{"formula": "TiN(111), with a full layer of O in the places of the next N, and H on one O in three, carrying the product of O-H* + Ru(EtCp)2 → O-Ru(EtCp)* + EtCpH", "case": "reaction Ru(EtCp)* + H2 → RuH(EtCp)* + H* (with that H on an atom that held the fragment), in-plane cell area 0.93 nm²", "xc": "r²SCAN+rVV10", "remark": "the precursor's own reaction is doubtful; the reference surface relaxed to a lower form", "length of the new H-O bond in the product [Å]": 1.06, "length of the new Ru-H bond in the product [Å]": 1.66}
{"formula": "amorphous Al2O3 with 7.2 OH per nm²", "case": "reaction C10H23Si* + H2 → C10H24Si + H* at a full inhibitor layer of (dimethylamino)dimethyl(octyl)silane (bound by SiMe2(nOct)(NMe2) + H* → SiC10H23* + C2H7N; 2.7 per nm²), 1.11 nm² cell", "xc": "r²SCAN+rVV10", "remark": "one patch of a glass that a learned potential made; the slab has a lower form", "length of the new H-O bond in the product [Å]": 0.96}
{"formula": "β-Si3N4(0001) with 6.0 OH and 6.0 NH per nm², carrying the product of O-H* + MoCp2H2 → O-MoH(C5H5)2* + H2", "case": "reaction MoH(C5H5)2* + H2 → MoH2(C5H5)2* + H* (with that H on an atom that held the fragment, and then MoC10H12 leaves to the gas), in-plane cell area 1.50 nm²", "xc": "r²SCAN+rVV10", "remark": "the slab has a lower form", "length of the new H-O bond in the product [Å]": 0.98, "length of the new Mo-H bond in the product [Å]": 1.69}
{"formula": "OH-terminated amorphous SiO₂ (4.1 OH nm⁻²)", "case": "reaction C10H23Si* + H2O → C10H24OSi + H* at a full inhibitor layer of (dimethylamino)dimethyl(octyl)silane (bound by SiMe2(nOct)(NMe2) + H* → SiC10H23* + C2H7N; 2.8 per nm²), in-plane cell area 1.45 nm²", "xc": "r²SCAN+rVV10", "remark": "one patch of a glass that a learned potential made; the reference surface relaxed to a lower form; the slab has a lower form", "length of the new H-O bond in the product [Å]": 0.97}